Computed values

hexagonal beryllia [#186], I3 (T2) fault on the (0001) plane by HSE06 on r2SCAN geometries (remark: not checked against measurements) -> fault energy per unit area 84.7 mJ/m²
the reaction CH3C(N)NC(CH2)CHO* + O* → CH3C(N)NC(CH2)CO* + OH* on Cu(111) by RPBE//rev-vdW-DF2 (remark: not checked against measurements) -> Δ_rE for separately adsorbed species -0.08 eV
thermal ALD of Rh on Rh(111) from RhH(PF3)4, then CH3CH2OH, doses: 10 Pa for 2 s then 100 Pa for 10 s, with 5 s purges by a mean-field microkinetic model on rev-vdW-DF2 (worse than guessing on published processes) (remark: this model missed its lab check; no growth of Rh, with solid C favoured; that may be false, as this functional puts deposition too far uphill; the precursor alone deposits more if its residues can form a compound) -> net Rh loading per cycle at T = 300 °C 0.011 atoms/nm², net Rh loading per cycle at T = 400 °C 0.018 atoms/nm²
SiH2Cl2/Ge(100)-(2×1) with OH and H on opposite ends of each dimer and every OH on the same side of the row, coverage 0.78 per nm², intact by r2SCAN+rVV10 (remark: at best metastable, as a reacted form is lower in r2SCAN+rVV10) -> closest bonding distance of adsorbate Si to surface O 1.97 Å, length of the shortest O-H···Cl H-bond, measured from the surface H atom to the acceptor 2.25 Å, maximum adsorption-induced Si–Cl bond length change 0.134 Å, maximum adsorption-induced Si–H bond length change 0.011 Å